Simulation summary

With rev-vdW-DF2, we obtain for detachment of CH₃CH(CH₃)NCHCHNC(CH₃)CH₃ from the Ni adatom of Ni(CH₃CH(CH₃)NCHCHNC(CH₃)CH₃)* on Ni(111), with CH₃CH(CH₃)NCHCHNC(CH₃)CH₃ remaining on the surface (remark: DFT didn't follow the whole path) a transition-state Ni–N bond length for the bond being broken of 2.78 Å, a modulus of the imaginary harmonic frequency of the transition structure on a rigid slab of 60 cm⁻¹, a net charge on the adsorbate at the saddle point (Bader partitioning) of -0.56 e and an E_ZPE(TS) − E_ZPE(IS) of -0.03 eV.
Calculations on an extra H₂O molecule, whole or dissociated into two OH groups, in amorphous Ga-Zn oxide (Ga:Zn = 1:1) (mean over sites beside voids) with DD-PBE0 (remark: a learned potential made the glass; not checked against measurements, and a related check on crystals missed) yield an energy of two hydroxyls relative to the intact molecule of -0.37 eV.
Calculations on a Si dangling bond (backed by three C) near the interface of nitrided SiO2 on the polar faces of 4H-SiC (0.7 Å into the 4H-SiC from interface 1, the Si face, (0001), of 4H-SiC against nitrided SiO2, total charge -1, reaction: Si-H + H in a bond of the channel → bare Si + H2) with HISS (remark: one path at one site in one model; the bonds that change differ from those named; only one step of a longer route, starting from an intermediate; the same calculation in HSE06 missed its lab check) yield a ΔE‡ (forward) of 1.66 eV, an activation energy of the reverse reaction of 0.86 eV and a ΔE = E_final − E_initial of 0.80 eV.
With optB86b-vdW on r²SCAN geometries, we obtain for Zn migration by the vacancy mechanism in NbC [Fm-3m] (on C's site, paired with a vacancy of C) (remark: the same calculation in r2SCAN missed its lab check) a Q at fixed vacancy concentration of 2.77 eV.